First-principles data

| Compound | Symmetry | Theory | Computed minimum direct band gap [eV] |
|---|---|---|---|
| Ba2SCl2 | P-3m1 | PBE0 | 5.248 |